Simulation summary

Within MS2, CaHgGe (space group P63/mmc) (remark: doubtful) is found to have a near-Fermi-level density of states (DOS, window half-width ≈ 0.4 eV) of 0.225 states/eV per atom.